Simulation summary

beta-ZrPt by r²SCAN => g(EF) 0.94 per eV per atom
Ti6Sn5 (P63/mmc, #194) by r²SCAN => g(EF) 0.65 per eV per atom
Ba3SnBr2 (Immm) by r²SCAN+rVV10 => g(EF) 0.14 per eV per atom
LaNb2Os2 (I4/mmm) by r²SCAN => g(EF) 0.62 per eV per atom
MnAu12Al6 (R-3, #148) by r²SCAN => g(EF) 0.31 per eV per atom
ZrIr6Zn5 (Cmmm, #65) by r²SCAN => g(EF) 0.38 per eV per atom
MgTi5Zn6 (Immm, #71) by r²SCAN => g(EF) 0.40 per eV per atom
Y2ZrPd3Al3 (Amm2) by r²SCAN => g(EF) 0.63 per eV per atom
Fe5CoSi2 (P-4m2) by r²SCAN => g(EF) 0.57 per eV per atom
Sc2CuGe2 (P4/mbm, #127) by r²SCAN => g(EF) 0.49 per eV per atom
AlV2O4 (I41/amd, #141) by r²SCAN+U => g(EF) 0.12 per eV per atom
Fe4RuAl5 (P4/mmm, #123) by r²SCAN => g(EF) 0.35 per eV per atom
Sc4Pd7Ga6 (Im-3m, #229) by r²SCAN => g(EF) 0.44 per eV per atom
Lu5Ni2In4 (Pbam, #55) by r²SCAN => g(EF) 0.51 per eV per atom
Ca3Pd2Sb4 (C2/m, #12) by r²SCAN+rVV10 => g(EF) 0.42 per eV per atom
SrMg11Au (C2/m, #12) by r²SCAN => g(EF) 0.48 per eV per atom
La4Sn5Ge2 (P2/m, #10) by r²SCAN => g(EF) 0.39 per eV per atom
Sc4AuInC2 (P-6m2) by r²SCAN => g(EF) 0.38 per eV per atom
AuSnSb2 (Cmmm, #65) by r²SCAN+rVV10 => g(EF) 0.44 per eV per atom
Sc2MgCo2 (Immm) by r²SCAN => g(EF) 0.48 per eV per atom
rock-salt EuSe by r²SCAN+rVV10 => g(EF) 0.28 per eV per atom
Mg2AuGa (Fm-3m, #225) by r²SCAN => g(EF) 0.31 per eV per atom
SmPtAl (Pnma, #62) by r²SCAN => g(EF) 0.56 per eV per atom
LaY3Ga4 (P4/mmm, #123) by r²SCAN => g(EF) 0.45 per eV per atom